First-principles data

Compound	Space group	Functional	Remark	Result
Sc₂FePd₉	P4/mmm	r²SCAN	-	total magnetic moment per atom 0.37 μB per atom
Rb2Cu2Si8O19	P21/m	r²SCAN	-	total magnetic moment per atom 0.00 μB per atom
Sc5S2	C2/c	r²SCAN	-	ε_2^inter(3 eV) 7.0; ε_2^inter(5 eV) 6.1
Sc5Ir4Zn	P4/mmm	r²SCAN	-	ε_2^inter(3 eV) 7.6; ε_2^inter(5 eV) 18
BaAgP	I4₁md	r2SCAN+rVV10	-	E_hull 36 meV atom⁻¹; atomization energy per atom 3.84 eV/atom; mass density 5.96 g/cc
NiBiAs	Pmn21	r²SCAN	-	As 4s orbital occupancy per atom 1.8; normalized first moment of the occupied As 4s projected density of states about E_F -11.06 eV; As 4p orbital occupancy per atom 3.6; normalized first moment of the occupied As 4p projected density of states about E_F -3.41 eV
Sr₆Pd₂N	P2₁/c	r²SCAN	-	electronic DOS at the Fermi energy 0.48 per eV per atom
C₂H₆ClN₅O₄	P-1	r2SCAN+rVV10 shifted to the HSE06 gap	-	principal refractive index at 589 nm (axis inclined 50° to c) 1.51; principal refractive index at 589 nm (30° from b) 1.73; principal refractive index at 589 nm (axis inclined 42° to c) 1.76
Rb₃K₂AuBi₂	R-3m	r2SCAN+rVV10	-	electron density-of-states effective mass 0.17 m_e; CB effective density of states at room temperature 1.8e+18 cm^-3; splitting between the lowest and second-lowest conduction bands 1.43 eV; effective mass of holes 1.8 m_e; hole density-of-states effective mass 3.5 m_e; N_V (300 K) 1.6e+20 cm^-3
calcium borophosphate (CaBPO₅)	P3₁21	r²SCAN	-	B 2p orbital occupancy per atom 1.1; band center ε_2p − E_VBM of occupied B states -6.66 eV; P 3p orbital occupancy per atom 1.1; band center ε_3p − E_VBM of occupied P states -5.79 eV; O 2p orbital occupancy per atom 5.0; band center ε_2p − E_VBM of occupied O states -3.56 eV
Ca₄IrPt	C2/c	r²SCAN	-	width of the hyperbolic region 0.00 eV; interband ε_2 averaged over 800–2500 nm 29
Sr₃Sn₂As₄	C2/c	r2SCAN+rVV10	-	Sn–As nearest-neighbor distance 2.54 angstrom; Sr–As nearest-neighbor distance 3.07 angstrom
Ti₆Ge₅	Ibam	r²SCAN	-	mean Bader charge on titanium atoms 1.20 e; mean Bader charge on germanium atoms -1.44 e
Tl₂BaRuF₈	P2/m	r²SCAN	-	electron mass parallel to the a-axis 6.8 m_e
Cu2Au2In	C2/m	r²SCAN	-	abs(C_Q) for In 90.1 MHz; position of the highest-frequency peak in the indium NQR spectrum 14.9 MHz
Sr₂MnPt₃Si₄	P-4m2	r²SCAN	metallic, and in good metals electrons carry most of the heat	bulk/shear modulus ratio 2.18; longitudinal speed of sound 4.63 km/s; sound velocity v_T (shear mode) 2.47 km/s; average sound velocity 2.76 km/s; characteristic Debye temperature Θ 311 K; minimum lattice thermal conductivity κ_min 0.76 W m⁻¹ K⁻¹